DFT results

DFT (LDA) predicts that the (10-10) surface of AlTiSiN (P63mc) (4.9 Å film) (remark: doubtful: a label or description may not fit the structure that was computed) has an ionization energy of 3.88 eV. SCAN gives a two-dimensional structure of HS₂Ta (R3m) (2 layers) an ionization energy of 6.59 eV. DFT-PBEsol gives GaO₃Si (10-11) (P-31m) (10.1 Å film) an ionization energy of 6.98 eV. rSCAN gives Al₃AsSb₂ (10-10) (P6₃mc) (11.0 Å film) an ionization energy of 5.07 eV. DFT-HSE06 gives CaMg₅Se₆ (010) (C2/m) (11.7 Å film) an ionization energy of 5.68 eV. rVV10 predicts that a sheet of MgCd2Cl6 (C2/m) (1 layer) has an ionization energy of 8.08 eV. HISS predicts that a thin (100)-oriented layer of Ba₂Se₄Ti (about 7 Å thick (on the ordered crystal's own axes)) (remark: doubtful: this k-mesh is coarse for a metal) has an ionization energy of 4.67 eV. DFT-r2SCAN predicts that La₂O₆SnSr (001) (P2₁/c) (6.0 Å film) has an ionization energy of 5.49 eV. DFT (LDA) gives a two-dimensional structure of ordered In₀.₆₂₅Ga₀.₃₇₅Te₀.₂₅Se₀.₇₅ (Cm) (2 layers) (remark: doubtful) an ionization energy of 5.61 eV. DFT (LDA) gives a two-dimensional structure of PS₃Zn (R-3) (4 layers) an ionization energy of 6.16 eV. HSE06+D3 predicts that a two-dimensional structure of BiIn₂SbTe₆ (Pm) (1 layer) has an ionization energy of 5.40 eV. vdW-DF-cx gives AlBaHSn (11-20) (P3m1) (6.9 Å film) an ionization energy of 3.88 eV. DFT (LDA) predicts that the (001) surface of K2Pd3Te4 (Fmmm) (13.5 Å film) has an ionization energy of 3.76 eV. HISS predicts that the (10-11) surface of SrMn2F6 (P-31m) (7.0 Å film) has an ionization energy of 7.22 eV. r2SCAN+D3(BJ)+SOC gives a two-dimensional structure of Bi₃InSb₂Te₉ (Cm) (1 layer) (remark: doubtful) an ionization energy of 5.24 eV. HISS predicts that CuLaO₃ (100) (Pbcm) (8.0 Å film) has an ionization energy of 6.43 eV. DFT-HSE06 gives the (010) surface of La4N2SSe2 (C2/m) (6.0 Å film) an ionization energy of 3.54 eV. vdW-DF3-opt2 gives Bi₃CuO₆ (110) (P2/m) (9.5 Å film) an ionization energy of 5.50 eV. r2SCAN+D3(BJ) gives a two-dimensional structure of Al₂Mg₂Se₅ (P-3m1) (1 layer) an ionization energy of 5.14 eV. vdW-DF2 gives the (010) surface of Ag2HgSiSe3Te (Cm) (8.3 Å film) an ionization energy of 5.81 eV. DFT (LDA) predicts that germanium at the tin position in a sheet of O₄PtSn (25% Ge) has an ionization energy of 7.80 eV. DFT-HSE06 gives FrNa₂S₄Sb (100) (I-42m) (11.0 Å film) an ionization energy of 6.45 eV. PBEsol+D3(BJ) gives a two-dimensional structure of ClSbSe (P2₁/m) (1 layer) an ionization energy of 6.08 eV. DFT-PBEsol gives the (100) surface of Hg4ZnSe2Te3 (Imm2) (8.9 Å film) an ionization energy of 4.99 eV.